DFT results

Task: estimate the PET-OMAD-S (machine-learned potential) result for an ultrathin sheet of PbSe.
Answer: softest optical mode frequency at q = 0 (negative if unstable) 34.16 cm^-1

Task: estimate the DFT (PBE) result for AlSn (P-6m2) (-3% uniaxial strain along [0001]).
Answer: softest optical mode frequency at q = 0 (negative if unstable) 116.3 cm^-1

Task: estimate the DFT (PBE) result for HfTa3C4 (No. 221) (at 7.5 GPa).
Answer: softest optical mode frequency at q = 0 (negative if unstable) 152.9 cm^-1

Task: estimate the PET-MAD-S 1.6 (machine-learned potential) result for ZrTaTi2Si4 (No. 47).
Answer: softest optical mode frequency at q = 0 (negative if unstable) -102.8 cm^-1

Q: What does PET-OMat-S (machine-learned potential) give for InGaPAs (No. 160) (+0.75% uniaxial strain along [0001])?
A: The softest optical mode frequency at q = 0 (negative if unstable) is 54.98 cm^-1.

Q: What does PET-OMat-S (machine-learned potential) give for HfVGe2 (No. 166)?
A: The softest optical mode frequency at q = 0 (negative if unstable) is 140.1 cm^-1.

Task: estimate the DFT (PBE) result for Na2MnFeF6 (No. 12) (remark: not the ground state).
Answer: softest optical mode frequency at q = 0 (negative if unstable) 60.13 cm^-1

Q: What does SevenNet-0 (machine-learned potential) give for TaMnRuAl (No. 216)?
A: The softest optical mode frequency at q = 0 (negative if unstable) is 124.2 cm^-1.

Task: estimate the DFT (PBEsol) result for GeSiC2 (No. 156) (+2% biaxial strain in the (0001) plane).
Answer: softest optical mode frequency at q = 0 (negative if unstable) 132.5 cm^-1 and average ε∞ 7.726

Q: What does DFT (PBE) give for BaSrZr2O6 (No. 160)?
A: The softest optical mode frequency at q = 0 (negative if unstable) is -125.8 cm^-1.

Task: estimate the DFT (PBE) result for YSc2N3 (No. 12) (+1.5% biaxial strain in the (001) plane).
Answer: softest optical mode frequency at q = 0 (negative if unstable) 123.2 cm^-1

Task: estimate the DFT (PBE) result for Si-XII (+1% uniaxial strain along [0001], other dimensions held).
Answer: softest optical mode frequency at q = 0 (negative if unstable) 131.0 cm^-1